First-principles data

Calculations on the etch step (*Si)2(*SiH)Si(NH2) + HCl(g) → (*Si)2SiCl(NH2) + *SiH2 (HCl breaking the Si-Si dimer bond) on Si(100)-(2×1), with one H on each dimer atom (1.18 nm² cell) with HSE06-D3(BJ)//r2SCAN+rVV10 (remark: r2SCAN+rVV10 missed its lab check on barriers; a higher saddle may lie on the way; a proton is already shared or passed in the adsorbed state) yield an Ea (from the adsorbed state) of 1.54 eV.
Calculations on a Si dangling bond (backed by two Si and one O) (charge +1; 1.0 Å into the Si from the Si/SiO2 interface at the channel's upper face; nearest its centre are Si at 0.0 Å, O at 1.6 Å and Si at 2.3 Å) in a stack of Si(001)/SiO2/HfO2 stack with PBEsol on HSE06 geometries (remark: atoms' shifts narrowly missed their lab check; one small model of the interface) yield an initial-state contribution to the defect-induced Si 2p binding-energy shift of an atom 3.3 Å from the defect's center of 0.50 eV, an initial-state contribution to the defect-induced O 1s binding-energy shift of an atom 3.6 Å from the defect's center of 0.21 eV, a defect-induced Si 2p BE shift without final-state effects (mean of 3 atoms 3.8 Å from the defect center) of 0.33 eV, a defect-induced ΔEB(Si 2p) (initial state, one atom 3.9 Å from the defect center, 3rd highest of 3 distinct values there) of 0.17 eV, a ground-state (initial-state) Si 2p binding-energy shift due to the defect, averaged over 2 atoms 3.9 Å from the defect's centre, 2nd highest in value of the 3 sorts at that distance of 0.30 eV and a defect-induced Si 2p BE shift without final-state effects (one atom 3.9 Å from the defect center, maximum signed value of the 3 site types there) of 0.36 eV.
Calculations on Rh(C2H4)2Cp adsorbed on Rh(100) with detailed balance with unit sticking on optB88-vdW//rev-vdW-DF2 (remark: the same calculation in rev-vdW-DF2 missed its lab check on binding energies; an adsorbate's ring lies on the surface, and has nearly left its metal; some starts fell apart, so it may be short-lived) yield a log10 k_des (s⁻¹) at 200 °C of -17.3, a log10 k_des (s⁻¹) at 300 °C of -11.2 and a log10 k_des (s⁻¹) at 400 °C of -6.9.
With TASK, we obtain for defect complex of an oxygen vacancy and an added sulfur atom near the a-Al2O3/a-InGa3Zn2O8 heterointerface (depth in a-Al2O3 = 0.7 Å, relative to interface 1) (remark: one site in one model; one charge is only metastable; the defect moves or rebonds away from this site; includes a wider rearrangement of the stack; an unsure charge correction; its depth differs with its charge; the same calculation in HSE06 missed its lab check) a (+4/+3) charge transition level above the VBM of amorphous InGa3Zn2O8 of -0.09 eV.
Calculations on Sc incorporated on the Sn sublattice in rutile tin dioxide [P4_2/mnm] (M_tot = 1 μ_B at q = 0, M_tot = 0 μ_B at q = -1) with HISS (remark: this method missed its lab check) yield a trap level Et − Ev (-/0) of 1.23 eV and a trap depth Ec − Et (-/0) of 2.82 eV.
With r2SCAN meta-GGA, we obtain for interstitial W in amorphous W2C (relaxed from the largest voids, site-averaged) (remark: not checked against measurements; a learned potential made the glass; the glass settled further at some sites; an estimate, as the glass settled further at some sites) a solution energy referenced to bulk W of 1.24 eV.
Calculations on the reaction Pt(MeCp)(CH3)3(g) + (CH3)3CNH2(g) → Pt(s) + CH3C(CH2)NH2(g) + 5 C2H4(g) with r2SCAN+rVV10//rev-vdW-DF2 (remark: this method missed its lab check, putting depositions too far uphill) yield a reaction energy (electronic) of 3.00 eV, a Gibbs free energy change at 200 °C for gaseous reactants and products each at 1 bar of -0.25 eV, a Gibbs free energy change at 300 °C for gaseous reactants and products each at 1 bar of -0.87 eV and a Gibbs free energy change at 400 °C for gaseous reactants and products each at 1 bar of -1.47 eV.
Calculations on the reaction Al(iPr-amd)(C2H5)2* → Al(iPr-amd)(C2H5)* + C2H5* on Al-terminated NiAl(100) (iPr-amd: N,N'-diisopropylacetamidinate) with harmonic transition-state theory on optB88-vdW//rev-vdW-DF2 (remark: the same calculation in rev-vdW-DF2 missed its lab check on barriers) yield a base-10 logarithm of the per-site reverse rate constant in s⁻¹ at 300 °C and unit coverages of -0.5 and a base-10 logarithm of the reactive sticking coefficient at 300 °C of 0.0.
With r2SCAN meta-GGA, we obtain for N incorporated on the As sublattice complexed with Zn incorporated on the Ga sublattice in ZB gallium arsenide (lowest-energy structure taken separately for each charge) a relaxation volume for q = -1, EF at the VBM of -30.3 Å³, an Ω_rel for q = -1 with EF at the conduction-band minimum of -48.0 Å³, a formation energy shift per percent of tensile biaxial (001) strain, q = -1, at EF = EV of 157 meV/%, a minimum ∂E_form/∂ε over orientations, uniaxial tension along [110] with lateral relaxation, charge state -1, Fermi level at Ev of 73 meV/% and a strain coefficient of the formation energy (tension positive) for uniaxial loading along [110] with free lateral relaxation, most positive over orientations, charge -1, Fermi level at EV of 81 meV/%.
With r2SCAN with a full core hole, we obtain for an O atom (neighbours In at 2.05 Å (which has 6 O), In at 2.12 Å (6 O), In at 2.15 Å (6 O), In at 2.53 Å (6 O)) in non-crystalline In–Ga–Zn oxide with [In]:[Ga]:[Zn] = 3:1:1 (undefected host, quenched structure no. 7, broadening width 1 eV, energies corrected to reproduce the experimental peak in ZnO) (remark: such values missed their lab check; a learned potential made the glass) an E_onset (O K-edge, σ = 0.25 Mb) of 531.80 eV, an O K-edge absorption centroid position in the 528–548 eV window of 538.45 eV, an O K-edge NEXAFS peak position (1st of 2) of 533.4 eV and an energy of the 2nd of 2 peaks in the O K-edge XANES of 538.7 eV.
Calculations on the reaction MoO2(acac)2(g) + 2 Si2H6(g) → Mo(s) + 2 CH3C(O)CHCCH2(g) + 4 SiO(g) + 7 H2(g) (acac: acetylacetonate) with CCSD(T) with measured sublimation enthalpies yield a ΔH_298K for the reaction of 7.71 eV.
With TASK on r2SCAN geometries, we obtain for InSb:Mg (F-43m, N_Mg = 9.0×10²⁰ cm⁻³, 6.25% of In sites) (regular array of uncharged dopant atoms, r2SCAN+rVV10-optimized cell of the undoped host, spin-orbit effects omitted) (remark: not checked against measurements) a free-hole count per dopant of 1.
With ωB97M-V/SMD//B3LYP-D4, we obtain for the Si(OSiH3)3-OSiH3 cluster model of SiO2 at the third transition state of silicon–oxygen bond scission by H2F3⁻ in water (3 further explicit waters, etchant at 1 mol/L, associative path; at this point: Si-O breaks) a Wiberg bond order (WBO) of the silicon–oxygen bond to the leaving group of 0.20, an IAO charge on the central Si atom of 1.94 e and a partial charge on the leaving oxygen from intrinsic atomic orbital analysis of -0.87 e.
Calculations on a one-layer GaInS2Se sheet isostructural with α-In2Se3, atomic layers S-Ga-Se-In-S counted from the bottom (geometry optimized from a polar guess, CN 4 metal at the bottom and CN 6 metal at the top) with r2SCAN+rVV10 (remark: another form is lower than the polar one) yield a unit cell length a of 3.792 Å.
With r2SCAN on r2SCAN+rVV10 geometries, we obtain for a surface Hf atom (bonded to 5 O, and to S of the adsorbate; 1.7 Å below the adsorbate-free surface's top heavy atom) beside reacted EtSH (split into C2H5S (on Hf) and H (on O)) on bare a-HfO2 surface (areal coverage of 0.84 per square nanometer) (remark: one small patch, and a learned potential made the glass; other products may be lower) a ground-state Bader charge of Hf of 2.53 e and a Bader charge on Hf in the core-hole state, including the charge of the hole of 2.58 e.
Calculations on Si incorporated on the Y sublattice complexed with Zr incorporated on the Y sublattice in cubic yttrium oxide [Ia-3] (charge +1, spin 1/2, on the Y site with 6 O at a mean 2.28 Å and the Y site with 6 O at a mean 2.28 Å, about C1 symmetry, nucleus: O with 1 Zr at 2.14 Å and 3 Y at 2.29 to 2.36 Å, 2.14 Å from the atom with the most spin) with HSE06 hybrid DFT (remark: this charge is never the stable one) yield an isotropic ¹⁷O hyperfine constant A_iso of -9.56 MHz, a ¹⁷O anisotropic hfi parameter (A∥ − a)/2 of -2.61 MHz, a ¹⁷O CQ of -1.17 MHz, an asymmetry parameter η of 0.27, a local spin population from Voronoi analysis of 0.022 electrons and a spin-up minus spin-down s occupation in the atom's PAW sphere of 0.001 electrons.
With HSE06 hybrid DFT, we obtain for a vacancy on the Ga sublattice complexed with an interstitial H atom in monoclinic gallium oxide (Ga site with 4 O ligands, mean bond length 1.84 Å, net spin moment 2 μB when the charge is +2 and 1 μB when it is +1) (remark: the same atoms are lower as another defect; the host also self-traps holes; such energies were too low in their lab check) a vertical optical ionization energy, hole to the valence band, initial charge state +2 of 3.71 eV.
Calculations on Ge on Al's site next to a vacancy of N in wurtzite AlN [P63mc] (net spin 0 μB at charge +2 and 1 μB at charge +1) with DD-r2SCAN (remark: from an extrapolated curve; such barriers missed their lab check, and real ones can be far lower) yield an electron capture barrier Eb (classical, CCD, initial charge state q = +2) of 1.34 eV.
With r2SCAN molecular dynamics, we obtain for one impact of a neutral 50 eV Ar atom on GaN(0001) with θ(Cl) = 3/4 ML, 1 ML being one per top Ga (perpendicular impact 0.1 Å from the topmost atom (Cl), trajectory 0.13 Å from Cl at +2.1 Å relative to the top and 0.40 Å from Ga at the top, substrate T = 0 K, depth referenced to the highest host atom, negative values above it) (remark: one trajectory, not a mean) a total kinetic energy of the slab atoms after 0.8 fs of 0.00 eV, a total kinetic energy of the slab atoms after 5 fs of 0.00 eV, a total kinetic energy of the slab atoms after 9.2 fs of 0.01 eV, a total kinetic energy of the slab atoms after 13.5 fs of 0.37 eV, a total kinetic energy of the slab atoms after 18.8 fs of 10.99 eV and a total kinetic energy of the slab atoms after 20.1 fs of 17.86 eV.
With r2SCAN+rVV10, we obtain for zinc cluster (n = 3) on a monolayer WS2 support (most stable isomer not lying flat on the surface) (remark: the heaped form may be barely stable, or a saddle) a shortest Zn-Zn distance in the cluster of 2.60 Å, a shortest adsorbate–S(surface) distance of 2.80 Å, a cluster net charge from Bader analysis of 0.34 e, a net Hirshfeld spin moment of the cluster of 0.0 μ_B and a cluster–support adhesion energy, E_adh (gas-phase cluster fixed in the adsorbed geometry as reference, positive for binding) of 0.37 eV.
With RPBE, we obtain for W on Co's site next to a vacancy of Co in hcp Co [P63/mmc] (in the lowest form on its migration path) a local magnetic moment on the solute atom of -0.6 μ_B and a total magnetization change on defect formation of -5.5 μ_B.
Calculations on the recoil ejection of AlCl(OH2) from the surface of reconstructed a-Al2O3 surface with OH, further modified with 3.6 HCl per nm² (entire AlCl(OH2) fragment knocked perpendicularly away from the surface, initially held by 3 Al–O bonds with its Al atom 1.47 Å lower than the highest atom, lateral cell area 1.11 nm², 0 K) with HSE06 on r2SCAN geometries (remark: not checked against measurements; a learned potential made the glass) yield a frozen-geometry removal energy E_rem of neutral AlCl(OH2) of 12.06 eV.
Calculations on S on C's site next to Ti on Si's site in 4H-SiC [P63mc] (4H polytype, charge 0, spin 1, on the quasi-cubic site of C and the quasi-cubic site of Si, about C3v symmetry, nucleus: C with 4 Si at 1.86 to 1.89 Å, 5.31 Å from the atom with the most spin, mean of 3 alike) with r2SCAN on HSE06 geometries (remark: in a test radical the isotropic part was over 25% off the all-electron value) yield a carbon-13 contact hyperfine coupling of 4.66 MHz and an axial component b of the carbon-13 hyperfine tensor (A∥ = a + 2b) of 0.41 MHz.
Calculations on the aqueous Si-Si cleavage reaction between HF and the Si(OH)3-Si(SiH3)3 cluster model of silicon (3 additional explicit H₂O, etchant at 1 mol L⁻¹, associative reaction path) with LC-ωPBE-D3(BJ)/SMD//B3LYP-D4 (remark: this method missed its lab check) yield a Gibbs free energy of the reactant complex relative to the separated reactants at 25 °C of 17.4 kJ/mol, an activation free energy from the separated reactants to the first transition state (Si–F bond formation) at 25 °C of 55.3 kJ/mol, a free energy of intermediate 1 (adduct) at 25 °C with respect to the separated reactants of 53.0 kJ/mol, a Gibbs free energy of TS2 (Si–Si bond cleavage) relative to the separated reactants at 25 °C of 70.6 kJ/mol, a second-intermediate free energy referenced to the free reactants (bond broken, entering group bonded to the centre, 25 °C) of 49.3 kJ/mol and a Gibbs free energy of the product complex relative to the separated reactants at 25 °C of -85.4 kJ/mol.
With DD-r2SCAN, we obtain for As at a substitutional site complexed with a C self-interstitial in carbon [Fd-3m] (lowest-energy structure taken separately for each charge) a lowest principal value of the force dipole tensor at defect charge q = 0 (positive when it dilates the crystal) of 36.4 eV, a middle principal value of the elastic dipole tensor Pij at q = 0 (positive = expands the crystal) of 49.0 eV and a maximum eigenvalue of the elastic dipole tensor Pij for q = 0 (positive = expansive) of 97.9 eV.
With spin-polarized r2SCAN+rVV10 on geometries relaxed without spin, we obtain for (001)-oriented polar orthorhombic Hf0.5Zr0.5O2 (space group Pca2_1) between short-circuited (110)-oriented molybdenum electrodes (8-cation-plane ordered-alloy film, bcc Mo electrodes strained to the film's in-plane lattice, abrupt monodomain model, P referenced to cubic fluorite, top electrode's interfacial plane replaced by Ti) (remark: not checked against measurements) an up-polarity energy with respect to down polarity of 0.64 J/m^2.
With HSE06 on r2SCAN geometries, we obtain for an O atom (bonded to 1 In, 1 Ga and 1 Zn at 1.82 to 2.12 Å) in amorphous In-Ga-Zn oxide (In:Ga:Zn = 2:1:3) (defect-free, quenched sample 7) (remark: such values missed their lab check; a learned potential made the glass) a ¹⁷O C_Q of 5.63 MHz.
With HSE06-D3(BJ)//r2SCAN+rVV10, we obtain for the etch step (*O)3SiF + HF(g) + NH3(g) → (*O)2SiF2 + *OH + NH3(g) (HF breaking the Si-O back bond, with NH3 as the proton's relay; once the site has reacted with 1 HF) on α-quartz SiO2(0001) (bare, siloxane-bridged surface, no silanols) (simulation cell of 1.44 nm²) (remark: not checked against measurements) a ΔE_ads of the co-adsorbed reactant pair (negative if favorable) of -0.96 eV, an E(separated products) − E(separated reactants) of -0.17 eV, an overall reaction energy at the best site identified (reactants and products both separated) of -0.30 eV, an energy of reaction from infinitely separated reactants to surface-bound products prior to desorption of -0.72 eV and a desorption energy of the gas-phase product of 0.56 eV.
With HSE06-D3(BJ)//r2SCAN+rVV10, we obtain for the reaction C2H5* → H* + C2H4(g) (β-hydride elimination; the group's β H atom goes to a surface As atom that is bonded to its site) at two atoms of one trimer (As-C2H5 and bare As) on otherwise clean InAs(111)B-2×2 (A = 1.92 nm² per surface cell) (remark: not checked against measurements; a higher saddle may lie on the way; other bonds change too; the forward barrier counts from a state in which a bond has already changed; the saddle covers only part of the step; the surface rearranged as it relaxed) an activation energy from the start of the reaction path of 1.90 eV and an Eb,rev referenced to the adsorbed products of 0.69 eV.
With rev-vdW-DF2, we obtain for the elementary step SiFI2* + * → SiFI* + I* on Mo5Si3(110) with Si termination (remark: further bonds break past the saddle) a stretched Si-I bond length in the TS geometry (bond breaking) of 3.10 Å, a modulus of the imaginary harmonic frequency of the transition structure on a rigid slab of 57 cm⁻¹, a net QTAIM charge on the adsorbate in the transition state of -0.50 e and a zero-point energy correction to the forward activation energy of -0.01 eV.
With LC-ωPBE-D3(BJ)/SMD//B3LYP-D4, we obtain for the etch reaction in which H3PO4 in water breaks the Zn-O bond of Zn(OH)(H2O)2-OZn(OH)(H2O)2 (a cluster mimicking IGZO, ITO or another oxide of In, Ga, Zn or Sn) (with 3 extra explicit water molecules and 1 M etchant, route where the new group first attaches to the metal) (remark: this method missed its lab check; includes the metal's uptake of water; the metal may hold too few waters; forms with a further bridge, which can be much lower, were left out) a Gibbs free energy of the reactant complex relative to the separated reactants at 25 °C of -63.0 kJ/mol, an activation free energy from the separated reactants to the first transition state (Zn–O bond formation) at 25 °C of -54.7 kJ/mol, a ΔG of TS2 vs. separated reactants (Zn–O cleavage, 25 °C) of -48.0 kJ/mol and a Gibbs free energy of the product complex relative to the separated reactants at 25 °C of -63.7 kJ/mol.
With r2SCAN+rVV10//rev-vdW-DF2, we obtain for the reaction CH3CHCH2* → CH3CHCH* + H* on Al-terminated Ni2Al3(10-11) (remark: the same calculation in rev-vdW-DF2 missed its lab check) an Ea from the adsorbed reactant of 1.33 eV and an ETS − E(gas-phase reactant) of -0.33 eV.